{"formula": "Rh–Xe pair (neutral atoms, isolated)", "case": "lowest electronic state found, head-on collision, by centre-of-mass energy", "xc": "scalar-relativistic ωB97M-V", "remark": "not checked against measurements", "classical turning point at 1000 eV [Å]": 0.721, "classical turning point at 3000 eV [Å]": 0.520}
{"formula": "Rh–Os pair (neutral atoms, isolated)", "case": "lowest electronic state found, head-on collision, by centre-of-mass energy", "xc": "scalar-relativistic Hartree-Fock", "remark": "not checked against measurements; lacks spin-orbit coupling, which matters here", "classical turning point at 3 eV [Å]": 1.976, "classical turning point at 10 eV [Å]": 1.688, "classical turning point at 30 eV [Å]": 1.425, "classical turning point at 100 eV [Å]": 1.178}
{"formula": "Sc–Ba pair (neutral atoms, isolated)", "case": "lowest electronic state found, head-on collision, by centre-of-mass energy", "xc": "scalar-relativistic ωB97M-V", "remark": "not checked against measurements", "classical turning point at 1 eV [Å]": 2.484, "classical turning point at 3 eV [Å]": 2.120, "classical turning point at 10 eV [Å]": 1.797, "classical turning point at 30 eV [Å]": 1.491, "classical turning point at 100 eV [Å]": 1.156, "classical turning point at 300 eV [Å]": 0.876}
{"formula": "Mg–Ag pair (neutral atoms, isolated)", "case": "lowest electronic state found, head-on collision, by centre-of-mass energy", "xc": "scalar-relativistic Hartree-Fock", "remark": "not checked against measurements", "classical turning point at 1000 eV [Å]": 0.514, "classical turning point at 3000 eV [Å]": 0.3441}